DFT results

GGA-PBEsol predicts that the solute Al on the (0001) surface of Ru [P63/mmc] (unreconstructed, with the A step (close-packed, with a square microfacet), on the vicinal (01-19) surface with terraces 10.5 Å wide on average, between A and B steps in turn, one Al per 8.1 Å of step, with Al as an adatom on the terrace, in an hcp hollow) (remark: converged only to about 0.04 eV) has a change in the work function from the clean surface's of -0.22 eV. GGA-PBEsol predicts that the solute Co on the (110) surface of Mo [Im-3m] (unreconstructed, with the step along [1-11], on the vicinal (5 4 -1) surface with terraces 11.5 Å wide, one Co per 8.1 Å of step, with Co in place of a step-edge Mo atom) (remark: converged only to about 0.04 eV) has a change in the work function from the clean surface's of -0.01 eV. GGA-PBEsol predicts that the solute element Mn at the (111)-oriented free surface of copper [Fm-3m] (unreconstructed, with the B step (close-packed, with a triangular microfacet), on the vicinal (332) surface with terraces 11.7 Å wide, one Mn per 7.6 Å of step, with Mn in place of a top-layer Cu atom in the terrace's middle) (remark: converged only to about 0.04 eV) has a change in the work function from the clean surface's of 0.02 eV.